Computed values

1. Au₂Zn₃ [Fdd2]: GGA-PBEsol density of states within about 0.2 eV of the Fermi energy 0.251 states/eV per atom
2. (101)-oriented TiNiSi₂ surface [P4/nmm], 9.8 Å thick film: vdW-DF3-opt1 density of states within about 0.2 eV of the Fermi energy 0.693 states/eV per atom
3. (11-20)-oriented HfZrCu₆ surface [R-3], 3.7 Å thick film: GGA-PBEsol density of states within about 0.2 eV of the Fermi energy 0.901 states/eV per atom
4. Ca4AuSnN2 [Amm2], (010) surface, 5.2 Å film: HSE density of states within about 0.2 eV of the Fermi energy 0.205 states/eV per atom
5. (110)-oriented Y₄ZnAl surface [P4/mmm], 9.9 Å thick film: r²SCAN density of states within about 0.2 eV of the Fermi energy 1.208 states/eV per atom
6. (110)-oriented Mg₂PdBi surface [P4/mmm], 4.6 Å thick film: HSE density of states within about 0.2 eV of the Fermi energy 0.385 states/eV per atom
7. Hf4MoPd3 [P4/mmm], (110) surface, 4.6 Å film: HSE density of states within about 0.2 eV of the Fermi energy 0.638 states/eV per atom
8. SrMg₂SnSi [I4mm]: r2SCAN+D3(BJ)-ATM+SOC density of states within about 0.2 eV of the Fermi energy 0.278 states/eV per atom
9. (010)-oriented Ir₅Pt surface [Cmmm], 11.6 Å thick film: HSE (remark: doubtful) density of states within about 0.2 eV of the Fermi energy 0.959 states/eV per atom
10. (100)-oriented MgIrZn₂ surface [I-4m2], 7.5 Å thick film: DFT-LDA (remark: doubtful) density of states within about 0.2 eV of the Fermi energy 0.536 states/eV per atom
11. (11-20)-oriented SrLaTeSe surface [R3m], 6.6 Å thick film: HSE density of states within about 0.2 eV of the Fermi energy 0.316 states/eV per atom
12. YHfNi [P4/nmm], (100) surface, 13.3 Å film: r2SCAN+rVV10 density of states within about 0.2 eV of the Fermi energy 1.015 states/eV per atom
13. (11-20)-oriented Nb₂C surface [P-3m1], 4.7 Å thick film: GGA-PBEsol density of states within about 0.2 eV of the Fermi energy 0.846 states/eV per atom
14. (001)-oriented Zr₂Ti₂C₃ surface [C2/m], 15.8 Å thick film: HSE density of states within about 0.2 eV of the Fermi energy 0.462 states/eV per atom
15. Mo5Ag [P2/m], (100) surface, 8.0 Å film: GGA-PBEsol density of states within about 0.2 eV of the Fermi energy 0.762 states/eV per atom
16. (110)-oriented YbAu₂ surface [I4/mmm], 10.3 Å thick film: r2SCAN+D4 (remark: doubtful) density of states within about 0.2 eV of the Fermi energy 0.273 states/eV per atom